Calculated properties

We ran DD-RSH-CAM with spin-orbit coupling on LaTaO2F4 in I4/m, #87 and found that its computed electronic band gap is 7.0 eV. We ran our DFT code (r2SCAN) on 4H-SiC, doped with 10^19.1 cm⁻³ Al, grown at 1800 °C with anion share 0.8 and found that its log₁₀ of the free-hole density nh in cm⁻³ is 18.34, its log₁₀(compensating charge density/cm⁻³) is 13.07 and its supersaturation of the dopant is -0.930 eV. When W3ReSiAs5 in Cm, #8 is calculated with DFT-r2SCAN, the ΔEf is -0.1 eV per atom. When ScZrF7 in P42nm is calculated with DFT-r2SCAN, the formation energy with respect to competing phases is 28 meV/atom. When CdTe, doped with 10^17.5 cm⁻³ P and 10^16.3 cm⁻³ In, grown at 900 °C with anion share 0.3 is calculated with VASP (PBEsol with hybrid band edges) (remark: in holes, at the solubility limit), the log10 of the maximum achievable doping in cm⁻³ is 18.05. When YCuPb in P63mc, #186 is calculated with DFT-r2SCAN, the net magnetic moment μ is 0.0 μB per atom. When Zr2Pt2GaAs in I-42d is calculated with DFT-r2SCAN, the net magnetic moment μ is 0.0 μB per atom. When cesium stannate (Cs2SnO3) in Cmcm, #63 is calculated with DFT-r2SCAN, the density ρ is 5.60 g/cc, the formation energy with respect to competing phases is -51 meV/atom and the energy of cohesion is 3.94 eV per atom. We ran DFT-r2SCAN on Th3N2Te2F2 in P-3m1, #164 and found that its density ρ is 8.24 g/cc, its formation energy with respect to competing phases is 140 meV/atom and its energy of cohesion is 6.21 eV per atom. We ran r2SCAN+rVV10 on rubidium germanium bromide (RbGeBr3) in Cc, #9 and found that its computed minimum direct energy gap is 1.66 eV. When Ru/Re(0001) at +1.5% strain, 180 °C is calculated with VASP (RPBE), the d-band center is -1.19 eV, the lowest second-layer exchange energy is 0.45 eV, the adsorption energy of CO is -1.61 eV and the θ(CO) is 0.50 ML. When Tl2Ge2SiO5 in C2, #5 is calculated with DFT-HSE06, the computed minimum direct energy gap is 2.31 eV, the density ρ is 5.61 g/cc and the formation energy with respect to competing phases is 125 meV/atom. We ran HSE06 level and multiphonon plus radiative capture, with detailed balance on Be in Al8Ga28N36 and found that its T_peak (DLTS) is 239 K. When Lu3Zr4Pd8 in I4mm, #107 is calculated with DFT-r2SCAN, the ΔEf is -0.8 eV per atom. We ran DFT-r2SCAN on a neutral Ca vacancy in CaAl2O4 in P21/m (Ca-rich) and found that its formation energy is 9.8 eV. We ran DD-r2SCANH on B4O5S in P1, #1 and found that its computed electronic band gap is 7.5 eV.